DFT results

compound  case  method  remark  result
gas-phase protolysis Ru(CH3)Cp(CO)2 + HCl → RuCpCl(CO)2 + CH4  -  r2SCAN-D4 on a saddle from the learned potential OrbMol-v2  not checked against measurements; DFT didn't confirm this saddle  electronic energy of the transition state for step 2 of 2 on the singlet pathway relative to the separated reactants 65.4 kJ/mol
the gas-phase oxidative addition IrH(PF3)3 + H2 → IrH3(PF3)3  -  ωB97M-V on a saddle from the learned potential OrbMol-v2  not checked against measurements; DFT didn't confirm this saddle  electronic energy of the transition state for step 1 of 2 on the singlet pathway relative to the separated reactants -5.9 kJ/mol; electronic energy of the transition state for step 2 of 2 on the singlet pathway relative to the separated reactants -72.9 kJ/mol
oxidative addition Ru(tmm)(CO)2(g) + N2H4(g) → Ru(NH2)2(tmm)(CO)2(g)  tmm: trimethylenemethane  ωB97M-V on a saddle from the learned potential OrbMol-v2  not checked against measurements; DFT didn't confirm this saddle  transition-state electronic energy relative to the separated reactants (triplet path) 221.6 kJ/mol
gas-phase ligand exchange Ir(acac)(CO)2 + AlI3 → IrI(CO)2 + Al(acac)I2  acac: acetylacetonate  r2SCAN-D4 on a saddle from the learned potential OrbMol-v2  not checked against measurements; DFT didn't confirm this saddle  electronic energy of the transition state for step 2 of 2 on the singlet pathway relative to the separated reactants -114.8 kJ/mol
the gas-phase ligand exchange WOCl4 + AlI3 → WOCl3I + AlClI2  -  PBE0-D3(BJ) on a saddle from the learned potential OrbMol-v2  not checked against measurements; DFT didn't confirm this saddle  singlet transition-state energy without ZPE relative to the free reactants -19.1 kJ/mol
the gas-phase addition MoO2F2 + CH3OH → Mo(OHCH2O)(OH)F2  -  ωB97M-V on a saddle from the learned potential OrbMol-v2  not checked against measurements; DFT didn't confirm this saddle  singlet transition-state energy without ZPE relative to the free reactants 275.9 kJ/mol
oxidative addition reaction Ru(C6H6) + SiH4 → RuH(C6H6)(SiH3) in the gas phase  -  PBE0-D3(BJ) on a saddle from the learned potential OrbMol-v2  not checked against measurements; DFT didn't confirm this saddle  singlet transition-state energy without ZPE relative to the free reactants 28.8 kJ/mol
metathesis reaction RhF6 + SiH2Cl2 → RhClF5 + SiH2ClF in the gas phase  -  ωB97M-V on a saddle from the learned potential OrbMol-v2  not checked against measurements; DFT didn't confirm this saddle  transition-state electronic energy relative to the separated reactants (quartet path) -34.2 kJ/mol
silyl-transfer reaction In(CH3)3 + Si2H6 → In(SiH3)(CH3)2 + SiH3CH3 in the gas phase  -  ωB97M-V on a saddle from the learned potential OrbMol-v2  not checked against measurements; DFT didn't confirm this saddle  singlet transition-state energy without ZPE relative to the free reactants 136.0 kJ/mol
gas-phase reaction Si(OCH3)3(CH2CH2CH3) + SiH(NH2)3 → SiH(OCH3)2(CH2CH2CH3) + Si(NH2)3(OCH3)  second reactant: a molecular model of a hydride on nitride; surface modeled: silicon nitride  ωB97M-V on a saddle from the learned potential OrbMol-v2  not checked against measurements; DFT didn't confirm this saddle  singlet transition-state energy without ZPE relative to the free reactants 67.2 kJ/mol
gas-phase ligand exchange Rh(acac)(cod) + Al(CH3)3 → Rh(CH3)(cod) + Al(acac)(CH3)2  acac: acetylacetonate, cod: 1,5-cyclooctadiene  PW6B95-D3(BJ) on a saddle from the learned potential OrbMol-v2  not checked against measurements; DFT didn't confirm this saddle  electronic energy of the transition state for step 1 of 2 on the singlet pathway relative to the separated reactants -69.5 kJ/mol
gas-phase reaction Co(acac)2 + AlH3 → CoH(acac) + AlH2(acac)  acac: acetylacetonate  ωB97M-V on a saddle from the learned potential OrbMol-v2  not checked against measurements; DFT didn't confirm this saddle  transition-state electronic energy relative to the separated reactants (quartet path, step 1 of 2) -96.7 kJ/mol
gas-phase oxidative addition of H2 to Cu(acac) to form CuH2(acac)  acac: acetylacetonate  ωB97M-V on a saddle from the learned potential OrbMol-v2  not checked against measurements; DFT didn't confirm this saddle  transition-state electronic energy relative to the separated reactants (triplet path, step 1 of 2) 292.3 kJ/mol; transition-state electronic energy relative to the separated reactants (triplet path, step 2 of 2) 368.3 kJ/mol
gas-phase protolysis CoCp2 + HCl → CoCpCl + CpH  -  ωB97M-V on a saddle from the learned potential OrbMol-v2  not checked against measurements; DFT didn't confirm this saddle  transition-state electronic energy relative to the separated reactants (quartet path) 40.4 kJ/mol
gas-phase oxidative addition Ir(MeCp) + CH4 → IrH(MeCp)(CH3)  -  PW6B95-D3(BJ) on a saddle from the learned potential OrbMol-v2  not checked against measurements; DFT didn't confirm this saddle; strong spin-orbit coupling is left out  transition-state electronic energy relative to the separated reactants (triplet path, step 1 of 2) -0.8 kJ/mol
the gas-phase silylation SiH3N(CH3)2 + SiHCl3 → SiH3SiCl3 + HN(CH3)2  -  ωB97M-V on a saddle from the learned potential OrbMol-v2  not checked against measurements; DFT didn't confirm this saddle  electronic energy of the transition state for step 2 of 2 on the singlet pathway relative to the separated reactants 92.4 kJ/mol
gas-phase ligand exchange CoCp(CO)2 + AlH3 → CoH(CO)2 + AlH2Cp  -  PBE0-D3(BJ) on a saddle from the learned potential OrbMol-v2  not checked against measurements; DFT didn't confirm this saddle  electronic energy of the transition state for step 1 of 2 on the singlet pathway relative to the separated reactants 12.2 kJ/mol
the gas-phase ligand exchange InF3 + SiH3N(CH3)2 → In(N(CH3)2)F2 + SiH3F  -  r2SCAN-D4 on a saddle from the learned potential OrbMol-v2  not checked against measurements; DFT didn't confirm this saddle  singlet transition-state energy without ZPE relative to the free reactants -100.2 kJ/mol
homogeneous gas reaction IrF6 + CH3 → IrF5 + CH3F (abstraction route)  -  PBE0-D3(BJ) on a saddle from the learned potential OrbMol-v2  not checked against measurements; DFT didn't confirm this saddle; strong spin-orbit coupling is left out  transition-state electronic energy relative to the separated reactants (triplet path) -36.0 kJ/mol
the gas-phase oxygen transfer Co(CO)2(NO) + N2O → CoO(CO)2(NO) + N2  -  r2SCAN-D4 on a saddle from the learned potential OrbMol-v2  not checked against measurements; DFT didn't confirm this saddle; spin-contaminated  singlet transition-state energy without ZPE relative to the free reactants 137.4 kJ/mol; transition-state electronic energy relative to the separated reactants (triplet path, step 2 of 2) 100.2 kJ/mol
gas-phase oxidative addition IrCp(CO) + NH3 → IrH(NH2)Cp(CO)  -  PBE0-D3(BJ) on a saddle from the learned potential OrbMol-v2  not checked against measurements; DFT didn't confirm this saddle; strong spin-orbit coupling is left out  transition-state electronic energy relative to the separated reactants (triplet path) 147.7 kJ/mol
gas-phase oxidative addition Ir(MeCp) + H2 → IrH2(MeCp)  -  r2SCAN-D4 on a saddle from the learned potential OrbMol-v2  not checked against measurements; DFT didn't confirm this saddle; strong spin-orbit coupling is left out  transition-state electronic energy relative to the separated reactants (triplet path) 10.7 kJ/mol
the gas-phase reaction HfI4 + SiH3OSiOSiH3 → Hf(SiI(OSiH3)2)I3  second reactant: a molecular model of a twofold Si, which is a silylene; surface modeled: silica  PBE0-D3(BJ) on a saddle from the learned potential OrbMol-v2  not checked against measurements; DFT didn't confirm this saddle  singlet transition-state energy without ZPE relative to the free reactants -96.1 kJ/mol
gas-phase reaction Si(CH3)3(N(CH3)2) + HOSiH2OSiH2OH → Si(CH3)3(OSiH2OSiH2OH) + HN(CH3)2  path: proton relay through the neighboring OH; second reactant: a molecular model of a pair of neighbouring silanols; surface modeled: silica  r2SCAN-D4 on a saddle from the learned potential OrbMol-v2  not checked against measurements; DFT didn't confirm this saddle; the direct proton transfer may be lower  singlet transition-state energy without ZPE relative to the free reactants 9.1 kJ/mol